Computed values

[r2SCAN+rVV10//rev-vdW-DF2] the reaction MoO2Cl2* + Si* → MoO2Cl* + SiCl* on Mo(110) precovered with 16.9 Si per nm², 1.12 nm² cell (remark: the same calculation in rev-vdW-DF2 missed its lab check on clean surfaces' barriers; the clean surface's value is doubtful): transition-state destabilisation relative to the clean surface, both energies referenced to the gas (positive = less stable) = 4.34 eV